NaGeAs [P3m1, No. 156] by r2SCAN+D3(BJ) → ΔE$_{f}$ -0.35 eV atom⁻¹